r²SCAN+rVV10 gives an isolated antimony adatom on Ru(0001) at full hydrogen coverage of the fcc hollows a shortest adatom–Ru bond length at the global-minimum site of 2.63 Å, a Δz from the clean surface's topmost atom, at the most stable binding site of 1.17 Å, a q_Bader at the most stable adsorption site of 0.39 e and an absolute Hirshfeld spin moment of the adatom at its most stable site of 0.00 μ_B.